CoNiSi4 (P4/nmm) was studied in PBE, where its V/N equals 13.2 Å3/atom.